LDA predicts that rhombohedral GeSb2Se2Te2 in R3m, No. 160 (remark: doubtful: the gap is so narrow that the bands may be crossed or inverted) has a calculated smallest direct gap of 0.177 eV.

PBE gives the (100) facet of tetragonal BaSrHf2O6 (barium strontium hafnium oxide) in I-42m, No. 121 (11.6 Å film) a calculated smallest direct gap of 3.828 eV.

PBEsol predicts that rhombohedral ordered CdSe0.5Te0.5 in R3m, No. 160 has a calculated smallest direct gap of 0.148 eV.

r²SCAN+rVV10 predicts that rhombohedral ordered InSe0.5S0.5 in R3m, No. 160 has a calculated smallest direct gap of 0.903 eV.

PBEsol gives the (110) facet of tetragonal YScN2 (yttrium scandium nitride) in P4/mmm, No. 123 (4.7 Å film) a calculated smallest direct gap of 0.275 eV.

HSE06@PBE predicts that Al4GeO8 in C2/m has a calculated smallest direct gap of 5.595 eV.

PBE+D3(BJ) predicts that an orthorhombic In3PAsSb(010) slab in Imm2, No. 44 (6.6 Å film) has a calculated smallest direct gap of 0.640 eV.

HSE06 gives a tetragonal Cs2FI(100) slab in P4/mbm, No. 127 (8.7 Å film) a calculated smallest direct gap of 3.256 eV.